Calculated properties

Crystal & Case & Functional & Remark & Result \\
\hline
polar orthorhombic (Pca21) ZrO2 with Si on 6.25% of the cation sites & (111) film at -1% biaxial strain, one quasi-random Zr30Si2O64 cell, uniform polarization reversal with oxygen crossing the cation planes, through Pbcm & DFT (PBEsol) & the same calculation in r2SCAN+rVV10 missed its lab check; real films switch at far lower fields & intrinsic coercive field from max. dE/dP along the path, forward switching 24.6 MV/cm; ideal coercive field from the steepest point of the switching energy profile, backward 15.3 MV/cm \\
free pair of neutral magnesium and bromine atoms & lowest-energy state found, zero impact parameter, as a function of c.m. collision energy & scalar-relativistic PBE0 & not checked against measurements; the basis may hold a barely bound electron too tightly & minimum interatomic separation R$_{min}$ in a collision at 300 eV 0.697 Å \\
α-cristobalite SiO2(101) with 4.9 single silanols per nm² & etch step (*O)SiF3 + CH3F(g) → *OCH3 + SiF4(g) (CH3F breaking the last Si-O back bond; once the site has reacted with 2 HF), 1.63 nm² cell & r²SCAN+rVV10 & - & change in outward dipole moment per cell after the reaction step and removal of any gaseous product, relative to the surface before the step 0.40 e Å \\
detachment of OH from surface-bound W(OH), with both OH and W staying adsorbed, on W(110) & - & optB88-vdW//rev-vdW-DF2 & the same calculation in rev-vdW-DF2 missed its lab check & forward barrier E$_{a}$,fwd, referenced to the adsorbed reactant 0.85 eV \\
InGaZnO$_{4}$ in the amorphous phase & Zn atom (bonded to 4 O; 3.46 Å from the defect) at interstitial H (charge +1; as a hydroxyl; nearest metals Zn at 2.4 Å, In at 2.7 Å, In at 2.9 Å, Zn at 2.9 Å and In at 2.9 Å) & DFT (r2SCAN) & such values missed their lab check; a learned potential made the glass; includes a lasting rearrangement of the glass & ⁶⁷Zn quadrupole coupling constant (C_Q) 18.6 MHz; asymmetry parameter η of the electric field gradient tensor 0.74 \\
O vacancy near the amorphous HfO$_{2}$/amorphous InGaZn$_{4}$O$_{7}$ interface & 1.8 Å into the amorphous HfO2 from interface 1, total charge 0, reaction: the O vacancy + H2 → 2 H on its cations & HISS + transition-state theory with a kT/h prefactor & one path at one site in one model; may include a change elsewhere in the stack; not checked against measurements & log10(k$_{rev}$/s⁻¹) with zero-point energy correction at 125 °C -10.4; log10(k$_{rev}$/s⁻¹) with zero-point energy correction at 400 °C -0.7 \\
one W atom on free-standing monolayer 1H-WS2 with a vacancy of one W and all its six S neighbours & at its adsorption site & r²SCAN+rVV10 & - & net atomic charge of W from Bader analysis 0.48 e; local magnetic moment on the W atom from Hirshfeld partitioning 0.43 Bohr magnetons; total magnetisation 2 Bohr magnetons; nearest-neighbour W–S distance 2.30 Å; shortest W–W interatomic distance 2.71 Å \\
adsorbate-free Rh (111) facet & surface Rh atom (bonded to H and 9 Rh; level with the adsorbate-free surface's top heavy atom; one of 4 alike) beside reacted Si2H6 (split into H2Si2 (on Rh) and 4 × H (on Rh)), adsorbed at a surface density of 1.01 × 10¹⁴ per cm² & r²SCAN ΔSCF on r²SCAN+rVV10 geometries & its lab check passed, but had no case like this; other products may be lower & rhodium 3d5/2 electron binding energy below the Fermi level after calibration against a single experimental peak 306.77 eV; Rh 3d5/2 binding energy shift relative to the substrate peak -0.45 eV; initial-state Rh 3d5/2 chemical shift referenced to the substrate signal -0.47 eV; final-state (screening) contribution to the Rh 3d5/2 binding energy shift from the substrate line 0.02 eV \\